DFT results

Compound & Symmetry & Functional & Bulk modulus B$_0$ [GPa] & observed \\
\hline
Ni & - & r2SCAN & 219 & bulk modulus = 177.3 GPa (fcc) \\
SrOsO3 & Pnma & r2SCAN & 200 & - \\
NaAlO2 & P41212 & r2SCAN & 86 & - \\
Ca$_3$Rh$_2$Ge$_4$ & C2/m & r2SCAN & 73 & - \\